DFT results

AlGaIn2O6 (R3) by MACE-MPA-0 (machine-learned potential) => minimum optical phonon frequency ω_min at the Γ point (imaginary modes negative) 131.2 cm⁻¹
AlCu6Sn (Pmm2) by SevenNet-l3i5 (machine-learned potential) => minimum optical phonon frequency ω_min at the Γ point (imaginary modes negative) 86.50 cm⁻¹
CdHgSSe (P3m1), +2% biaxial strain in the (0001) plane, other dimensions held by Stillinger-Weber (force field) => minimum optical phonon frequency ω_min at the Γ point (imaginary modes negative) 67.13 cm⁻¹
nickel monoaluminide (R-3m), +1.6% biaxial strain in the (0001) plane by DFT-LDA => minimum optical phonon frequency ω_min at the Γ point (imaginary modes negative) 204.3 cm⁻¹
CdHgTe2 (P3m1), at 1 GPa by MACE-MPA-0+D3(BJ) (machine-learned potential) => minimum optical phonon frequency ω_min at the Γ point (imaginary modes negative) 20.39 cm⁻¹
GeSi7 (P-4m2), -2% biaxial strain in the (001) plane by revPBE => minimum optical phonon frequency ω_min at the Γ point (imaginary modes negative) 100.7 cm⁻¹
PtRu9 (P-6m2) by PET-MAD-S 1.6 (machine-learned potential) => minimum optical phonon frequency ω_min at the Γ point (imaginary modes negative) 45.27 cm⁻¹
GeSi2Sn (P-4m2), +2% biaxial strain in the (001) plane by DFT (PBEsol) => minimum optical phonon frequency ω_min at the Γ point (imaginary modes negative) 75.00 cm⁻¹
tin dioxide (P6_222) by DFT (PBE) => minimum optical phonon frequency ω_min at the Γ point (imaginary modes negative) -91.89 cm⁻¹
Al2LaO6Y (P4/mmm) by SevenNet-0 (machine-learned potential) => minimum optical phonon frequency ω_min at the Γ point (imaginary modes negative) -85.95 cm⁻¹
ScAlO3 (R32) by DFT-LDA => minimum optical phonon frequency ω_min at the Γ point (imaginary modes negative) 214.4 cm⁻¹, average electronic part of the relative permittivity 4.133, mean long-wavelength refractive index 2.033, birefringence (ne − no) -0.067
SnGeO4 (Cmmm), +1% biaxial strain in the (001) plane by DFT (PBEsol) => minimum optical phonon frequency ω_min at the Γ point (imaginary modes negative) 122.5 cm⁻¹
4H-GeC (P63mc) by GFN1-xTB (tight binding) => minimum optical phonon frequency ω_min at the Γ point (imaginary modes negative) 100.2 cm⁻¹
GeS4Sn, 2D sheet by PBE+D3(BJ) => minimum optical phonon frequency ω_min at the Γ point (imaginary modes negative) 85.53 cm⁻¹
wurtzite indium antimonide by DFT-LDA => minimum optical phonon frequency ω_min at the Γ point (imaginary modes negative) 28.78 cm⁻¹
GaAl2Sb2As (P3m1) by r2SCAN meta-GGA => minimum optical phonon frequency ω_min at the Γ point (imaginary modes negative) 50.94 cm⁻¹
GeSi5 (I-4m2) by DFT (PBEsol) => minimum optical phonon frequency ω_min at the Γ point (imaginary modes negative) 107.4 cm⁻¹
BaCaO6Ti2 (Fm-3m), +3% biaxial strain in the (110) plane, other dimensions held by PET-OMAD-S (machine-learned potential) => minimum optical phonon frequency ω_min at the Γ point (imaginary modes negative) -250.6 cm⁻¹
Ga2SeS (P-6m2), -1.5% biaxial strain in the (0001) plane by PBEsol+D3 => minimum optical phonon frequency ω_min at the Γ point (imaginary modes negative) 23.50 cm⁻¹
Ta2MoLi (Fm-3m), on the lattice of Ta2MoZn by DFT (PBEsol) => minimum optical phonon frequency ω_min at the Γ point (imaginary modes negative) 103.2 cm⁻¹
lutetium tantalate (P-4m2), at 12 GPa by DFT (PBEsol) => minimum optical phonon frequency ω_min at the Γ point (imaginary modes negative) -96.43 cm⁻¹
zirconium disulfide, 2D sheet, +1.5% uniaxial strain along a shortest lattice vector by WC => minimum optical phonon frequency ω_min at the Γ point (imaginary modes negative) 150.7 cm⁻¹
AlInO3 (R3) by SevenNet-l3i5 (machine-learned potential) => minimum optical phonon frequency ω_min at the Γ point (imaginary modes negative) 132.2 cm⁻¹
zinc-blende GeSi (F-43m), +1% uniaxial strain along [111] by Tersoff (force field) => minimum optical phonon frequency ω_min at the Γ point (imaginary modes negative) 438.4 cm⁻¹